Computed values

magnesium titanium oxide (Mg₃Ti₂O₆) [C2/m, No. 12] / r²SCAN+U / shear modulus: 114 GPa / Young's modulus: 280 GPa
Fe8P [P63/mmc] / DFT (r2SCAN) / shear modulus: 53 GPa / Young's modulus: 144 GPa